Q: What does HSE06+D3 give for AgHg2GaSe4 [I-42m]?
A: The average volume per atom is 26.0 Å³/atom.

Task: estimate the r²SCAN result for tetragonal TaPt [P4/mmm, no. 123].
Answer: average volume per atom 16.1 Å³/atom

Q: What does r2SCAN+D4 give for trigonal TbGaI [P-3m1, no. 164]?
A: The density is 6.79 g/cm3, the decomposition energy ΔEd (compound minus competing phases) is -65 meV/atom and the N(EF) is 0.20 per eV per atom.

Task: estimate the PBEsol result for the (001) face of monoclinic UCo3Si2 [C2/m, no. 12].
Answer: surface energy σ 2.41 J/m2

Task: estimate the r2SCAN+rVV10 result for the (101) face of tetragonal ThCr2Si2C [P4/mmm, no. 123].
Answer: surface energy σ 2.12 J/m2

Q: What does r2SCAN+rVV10 give for the (22-1) face of monoclinic LaAg(CO3)2 [C2/c, no. 15]?
A: The χ (semilocal DFT) is 2.77 eV and the semilocal IP is 6.38 eV.

Q: What does r²SCAN give for Y3NiPt [P21/m]?
A: The average volume per atom is 23.4 Å³/atom.

Q: What does HSE06 give for rhombohedral Y16Hf15MoO56 [R-3m, no. 166]?
A: The computed E_gap is 2.13 eV.

Task: estimate the r²SCAN result for tetragonal Lu3S4 [I4/mmm, no. 139].
Answer: compression modulus 87 GPa

Task: estimate the r2SCANh result for tetragonal Ga16Al15BAs32 [I-42m, no. 121].
Answer: E_form -0.53 eV/atom

Task: estimate the r2SCAN+U result for triclinic Bi2FeGaO6 [P1, no. 1].
Answer: density 7.95 g/cm3 and decomposition energy ΔEd (compound minus competing phases) 20 meV/atom

Q: What does HSE06 give for orthorhombic Sc2TeS2 [Immm, no. 71]?
A: The computed direct band gap is 2.07 eV and the computed band-gap energy (incl. SOC) is 1.43 eV.